gaseous pyrazine⁺, doublet, cation of: pyrazine | ωB97X-D3(BJ) | sum of Hirshfeld atomic charges within each CH group 0.26 e | Hirshfeld partial charge on each nitrogen atom -0.02 e | Hirshfeld spin population of each CH fragment 0.12 | Hirshfeld spin on each N 0.26
gaseous C4H2⁺, doublet, cation of: butadiyne | ωB97X-D3(BJ) | sum of Hirshfeld atomic charges within each CH group 0.39 e | Hirshfeld charge on each C atom that bears no H 0.11 e | Hirshfeld spin population of each CH fragment 0.40 | Hirshfeld spin population on each C atom that bears no H 0.10